Task: estimate the r2SCAN result for the (10-12) surface plane of NiAs-type CrSb.
Answer: surface energy 0.99 J/m2

Task: estimate the r2SCAN+rVV10 result for Al2S3 in Cc (no spin).
Answer: density 2.33 g/cm³ and cohesive energy 4.58 eV/atom
In the lab, Al2S3 (P61) shows a cohesive energy of 4.59 eV per atom (heats of formation). In the lab, Al2S3 (wurtzite) shows a density of 2550 kg/m³.

Q: What does r2SCAN give for Dy2InGe2 in P4/mbm?
A: The shear modulus is 36 GPa and the Young's modulus is 94 GPa.

Task: estimate the the study of adsorption in HSE06+D4 (starting from r2SCAN's structures) result for the (10-10) surface plane of LaNi3Cu2 in P6/mmm, #191.
Answer: adsorption energy of O by HSE06+D4 -2.05 eV, adsorption energy of N by HSE06+D4 -1.09 eV and adsorption energy of N less that of O by HSE06+D4 0.96 eV